{"compound": "α-Al₂O₃", "space_group": "#167", "system": "Zn–Cu complex (Zn_Al–Cuᵢ), charge +1, spin 1/2, about C1 symmetry, nucleus: O with 4 Al at 1.93 to 2.08 Å and 1 Cu at 1.96 Å, 1.96 Å from the atom with the most spin", "method": "HSE06", "¹⁷O A-tensor eigenvalue of smallest magnitude [MHz]": -18.6, "oxygen-17 hyperfine interaction tensor eigenvalue with the middle absolute value [MHz]": -18.7, "largest-magnitude principal value of the ¹⁷O hyperfine tensor [MHz]": -61.7, "core-polarization contribution to the ¹⁷O isotropic hyperfine coupling constant [MHz]": 11.0}
{"compound": "α-quartz SiO2", "space_group": "P3221", "system": "Hg on Si's site, charge +1, spin 3/2, about C1 symmetry, nucleus: O with 1 Si at 1.62 Å and 1 Hg at 1.93 Å, 2.97 Å from the atom with the most spin", "method": "HSE06", "remark": "a lower, rearranged state exists; the ground state is unsure", "¹⁷O A-tensor eigenvalue of smallest magnitude [MHz]": -0.04, "oxygen-17 hyperfine interaction tensor eigenvalue with the middle absolute value [MHz]": 1.62, "largest-magnitude principal value of the ¹⁷O hyperfine tensor [MHz]": -18.2, "core-polarization contribution to the ¹⁷O isotropic hyperfine coupling constant [MHz]": 5.88}
{"compound": "monoclinic hafnium(IV) oxide", "system": "Tc replacing Hf, charge -2, spin 1/2, about C1 symmetry, nucleus: O with 3 Hf at 2.10 to 2.19 Å and 1 Tc at 2.33 Å, 2.33 Å from the atom with the most spin", "method": "HSE06", "¹⁷O A-tensor eigenvalue of smallest magnitude [MHz]": -6.57, "oxygen-17 hyperfine interaction tensor eigenvalue with the middle absolute value [MHz]": -6.95, "largest-magnitude principal value of the ¹⁷O hyperfine tensor [MHz]": -11.7, "core-polarization contribution to the ¹⁷O isotropic hyperfine coupling constant [MHz]": 0.33}
{"compound": "HfZrO₄", "space_group": "#7", "system": "Sr–Ta complex (SrHf–TaHf), polar orthorhombic phase, Hf and Zr in alternate (001) planes, charge -2, spin 1/2, about C1 symmetry, nucleus: O with 2 Zr at 2.09 to 2.12 Å, 1 Ta at 2.14 Å and 1 Sr at 2.33 Å, 2.14 Å from the atom with the most spin", "method": "HSE06", "¹⁷O A-tensor eigenvalue of smallest magnitude [MHz]": 4.69, "oxygen-17 hyperfine interaction tensor eigenvalue with the middle absolute value [MHz]": -5.62, "largest-magnitude principal value of the ¹⁷O hyperfine tensor [MHz]": 5.81, "core-polarization contribution to the ¹⁷O isotropic hyperfine coupling constant [MHz]": 1.40}
{"compound": "baddeleyite (ZrO₂)", "system": "Ga–Ta complex (GaZr–TaZr), charge +1, spin 1/2, about C1 symmetry, nucleus: O with 3 Zr at 2.04 to 2.18 Å, 2.93 Å from the atom with the most spin", "method": "HSE06", "remark": "a lower, rearranged state exists", "¹⁷O A-tensor eigenvalue of smallest magnitude [MHz]": 0.29, "oxygen-17 hyperfine interaction tensor eigenvalue with the middle absolute value [MHz]": 0.58, "largest-magnitude principal value of the ¹⁷O hyperfine tensor [MHz]": -12.3, "core-polarization contribution to the ¹⁷O isotropic hyperfine coupling constant [MHz]": 3.44}